Simulation summary

| formula | space group | method | result |
|---|---|---|---|
| Mg2VO4 | #141 | r²SCAN+U | Bader volume averaged over Mg sites 4.5 Å^3; Bader volume averaged over V sites 8.2 Å^3; Bader volume averaged over O sites 13.8 Å^3 |
| Fr2TlGdF6 | Fm-3m | DFT (r2SCAN) | Bader volume averaged over Fr sites 42.3 Å^3; Bader volume averaged over Tl sites 27.8 Å^3; Bader volume averaged over Gd sites 14.4 Å^3; Bader volume averaged over F sites 17.8 Å^3 |
| BiScIrO6 | P-31c | DFT (r2SCAN) | Bader volume averaged over Bi sites 17.4 Å^3; Bader volume averaged over Sc sites 8.3 Å^3; Bader volume averaged over Ir sites 10.7 Å^3; Bader volume averaged over O sites 13.6 Å^3 |
| NbTeO5 | P1 | DFT (r2SCAN) | Bader volume averaged over Nb sites 9.4 Å^3; Bader volume averaged over Te sites 11.4 Å^3; Bader volume averaged over O sites 13.3 Å^3 |
| TiCuSn | #194 | DFT (r2SCAN) | Bader volume averaged over Ti sites 12.1 Å^3; Bader volume averaged over Cu sites 15.2 Å^3; Bader volume averaged over Sn sites 22.6 Å^3 |
| Ni2IrB | #63 | DFT (r2SCAN) | Bader volume averaged over Ni sites 9.4 Å^3; Bader volume averaged over Ir sites 15.5 Å^3; Bader volume averaged over B sites 6.4 Å^3 |
| Ca8PdCu2 | #8 | DFT (r2SCAN) | Bader volume averaged over Ca sites 22.4 Å^3; Bader volume averaged over Pd sites 59.3 Å^3; Bader volume averaged over Cu sites 56.3 Å^3 |
| CuTa2Se5 | Cmcm | r²SCAN+rVV10 | Bader volume averaged over Cu sites 12.4 Å^3; Bader volume averaged over Ta sites 13.3 Å^3; Bader volume averaged over Se sites 28.2 Å^3 |
| Yb6RuO12 | #148 | DFT (r2SCAN) | Bader volume averaged over Yb sites 11.9 Å^3; Bader volume averaged over Ru sites 10.2 Å^3; Bader volume averaged over O sites 13.2 Å^3 |
| CuSi2P3 | #9 | DFT (r2SCAN) | Bader volume averaged over Cu sites 13.9 Å^3; Bader volume averaged over Si sites 9.0 Å^3; Bader volume averaged over P sites 25.0 Å^3 |
| C10H13N3O3 | #2 | r²SCAN+rVV10 | Bader volume averaged over C sites 9.1 Å^3; Bader volume averaged over H sites 5.6 Å^3; Bader volume averaged over O sites 16.0 Å^3; Bader volume averaged over N sites 11.2 Å^3 |
| Ba2Cu3O2Se2 | #139 | DFT (r2SCAN) | Bader volume averaged over Ba sites 23.6 Å^3; Bader volume averaged over Cu sites 13.1 Å^3; Bader volume averaged over O sites 12.7 Å^3; Bader volume averaged over Se sites 26.8 Å^3 |
| FrAgThTe3 | Cmcm | r²SCAN+rVV10 | Bader volume averaged over Fr sites 43.3 Å^3; Bader volume averaged over Ag sites 23.2 Å^3; Bader volume averaged over Th sites 23.6 Å^3; Bader volume averaged over Te sites 45.4 Å^3 |
| IrAl6Ge2 | #189 | DFT (r2SCAN) | Bader volume averaged over Ir sites 38.0 Å^3; Bader volume averaged over Al sites 8.8 Å^3; Bader volume averaged over Ge sites 28.8 Å^3 |
| BaPd2As2 | P4/mmm | DFT (r2SCAN) | Bader volume averaged over Ba sites 26.2 Å^3; Bader volume averaged over Pd sites 20.3 Å^3; Bader volume averaged over As sites 22.3 Å^3 |
| Y3Ir2PdIn2Sn | Amm2 | DFT (r2SCAN) | Bader volume averaged over Y sites 15.1 Å^3; Bader volume averaged over Ir sites 28.7 Å^3; Bader volume averaged over Pd sites 22.2 Å^3; Bader volume averaged over In sites 21.8 Å^3; Bader volume averaged over Sn sites 23.0 Å^3 |
| ErRuGa3 | Pm-3m | DFT (r2SCAN) | Bader volume averaged over Er sites 15.0 Å^3; Bader volume averaged over Ru sites 19.6 Å^3; Bader volume averaged over Ga sites 16.8 Å^3 |
| CsTe3Se | P-1 | r²SCAN+rVV10 | Bader volume averaged over Cs sites 38.9 Å^3; Bader volume averaged over Te sites 40.6 Å^3; Bader volume averaged over Se sites 34.6 Å^3 |
| Mg4Ag2Au | #166 | DFT (r2SCAN) | Bader volume averaged over Mg sites 7.3 Å^3; Bader volume averaged over Ag sites 37.6 Å^3; Bader volume averaged over Au sites 32.9 Å^3 |
| AgV4Se8 | #12 | DFT (r2SCAN) | Bader volume averaged over Ag sites 18.8 Å^3; Bader volume averaged over V sites 10.0 Å^3; Bader volume averaged over Se sites 27.6 Å^3 |
| Sc3Ni2Ru | #123 | DFT (r2SCAN) | Bader volume averaged over Sc sites 10.5 Å^3; Bader volume averaged over Ni sites 20.2 Å^3; Bader volume averaged over Ru sites 23.0 Å^3 |
| Ba3ScNb2O9 | #164 | DFT (r2SCAN) | Bader volume averaged over Ba sites 21.6 Å^3; Bader volume averaged over Sc sites 8.4 Å^3; Bader volume averaged over Nb sites 9.3 Å^3; Bader volume averaged over O sites 13.0 Å^3 |
| tin(IV) pyrophosphate | #2 | DFT (r2SCAN) | Bader volume averaged over Sn sites 9.3 Å^3; Bader volume averaged over P sites 2.8 Å^3; Bader volume averaged over O sites 16.3 Å^3 |
| Sr2YF8 | P-1 | DFT (r2SCAN) | Bader volume averaged over Sr sites 15.5 Å^3; Bader volume averaged over Y sites 12.1 Å^3; Bader volume averaged over F sites 13.5 Å^3 |
| La3AgSi2 | #62 | DFT (r2SCAN) | Bader volume averaged over La sites 26.2 Å^3; Bader volume averaged over Ag sites 23.6 Å^3; Bader volume averaged over Si sites 31.8 Å^3 |
| TaV6W5 | #71 | DFT (r2SCAN) | Bader volume averaged over Ta sites 16.6 Å^3; Bader volume averaged over V sites 10.5 Å^3; Bader volume averaged over W sites 19.2 Å^3 |
| La2Pt3Zn4In | #115 | DFT (r2SCAN) | Bader volume averaged over La sites 21.8 Å^3; Bader volume averaged over Pt sites 25.6 Å^3; Bader volume averaged over Zn sites 14.8 Å^3; Bader volume averaged over In sites 20.2 Å^3 |
| CsNa2Fe3(P2O7)2Cl | C2/c | r²SCAN+U | Bader volume averaged over Cs sites 32.4 Å^3; Bader volume averaged over Na sites 8.7 Å^3; Bader volume averaged over Fe sites 10.6 Å^3; Bader volume averaged over P sites 2.8 Å^3; Bader volume averaged over O sites 15.2 Å^3; Bader volume averaged over Cl sites 25.8 Å^3 |
| Sr2Ni17 | #166 | DFT (r2SCAN) | Bader volume averaged over Sr sites 15.8 Å^3; Bader volume averaged over Ni sites 12.5 Å^3 |
| W2RhPt5 | Amm2 | DFT (r2SCAN) | Bader volume averaged over W sites 12.7 Å^3; Bader volume averaged over Rh sites 14.3 Å^3; Bader volume averaged over Pt sites 16.2 Å^3 |
| Sc2ZrNbN4 | #10 | DFT (r2SCAN) | Bader volume averaged over Sc sites 8.7 Å^3; Bader volume averaged over Zr sites 10.9 Å^3; Bader volume averaged over Nb sites 11.6 Å^3; Bader volume averaged over N sites 12.6 Å^3 |
| La4GaSe3 | #221 | r²SCAN+rVV10 | Bader volume averaged over La sites 24.0 Å^3; Bader volume averaged over Ga sites 34.8 Å^3; Bader volume averaged over Se sites 33.0 Å^3 |